Calculated properties

When tetragonal SnSi₃ in No. 115 (at the lattice parameters of GeSi₃) is calculated with DFT-PBEsol (remark: without LO-TO splitting), the highest-frequency Γ mode without LO–TO splitting is 530 cm⁻¹. When orthorhombic W₂MoO₉ in No. 65 is calculated with PBE+U (remark: doubtful), the reciprocal of the direction-averaged inverse hole effective mass is 1.872 m_e. When cubic Zr₆Co₆CuZn₁₆ in No. 225 is calculated with DFT-PBE, the net spin moment is 0.08 Bohr magnetons per atom. We ran DFT-PBEsol on hexagonal MgZnNF in No. 187 (remark: without LO-TO splitting) and found that its highest-frequency Γ mode without LO–TO splitting is 431 cm⁻¹. When PbCdI4 in P3m1 is calculated with HSEsol (remark: doubtful: the step to a band edge, which was taken from another method's bands, may not hold here), the calculated Eg is 2.61 eV. We ran optB88-vdW on cubic strontium titanium oxide (+2.25% uniaxial deformation along [111], cell otherwise fixed) and found that its strain energy per atom is 6.384 meV per atom and its σ (uniaxial, tension positive) is 7.388 GPa. When rhombohedral SnSi₉ in No. 160 is calculated with PET-OMat-S (machine-learned potential), the formation enthalpy is 0.07 eV/atom. We ran DFT-r2SCAN on orthorhombic Sc₂AlN₃ in No. 71 (biaxial ε∥ = +3%, (001) plane) and found that its longest N–X distance (X = first-shell neighbor) is 2.292 Å and its lattice strain perpendicular to the (001) planes is -1.107 %.